Computed values

We ran ωB97M-V//ωB97X-D3(BJ) on gaseous Fe(O2CH)2 (name: bis(formato)iron) and found that its change in cation energy upon geometry optimization from the neutral structure is -0.50 eV and its E(anion, rearranged minimum) − E(anion, neutral geometry) is -0.60 eV.
When a Ga atom (bonded to 4 O; 3.08 Å from the defect) at an O vacancy (charge +2; the missing O was bonded to 2 In and 1 Zn; nearest metals Zn at 2.0 Å, In at 2.0 Å, In at 2.6 Å, Ga at 3.1 Å and Ga at 3.2 Å) in a-InGaZnO$_{4}$ cooled at a rate of 270 × 10¹² K/s is calculated with LAK on r²SCAN geometries (remark: such values missed their lab check; a learned potential made the glass), the NQCC C_Q for Ga-71 is 17.4 MHz.